Simulation summary

## non-crystalline InGaZnO$_{4}$ carrying 6.9 OH per nm² of surface, In atom (in C10H14InO4; bonded to 4 O, and to 2 O of the surface) of the adsorbed product of the step O-H* + In(acac)3 → O-In(acac)2* + Hacac, coverage 0.86 per nm²
PBEsol ΔSCF on r2SCAN+rVV10 geometries results
remark: not checked against measurements; one small patch, and a learned potential made the glass; the surface is metastable, as it has a lower form; the product may have lower forms
core-level In 3d5/2 binding-energy shift (relative to In bonded to 6 O in gaseous In(acac)3): -0.36 eV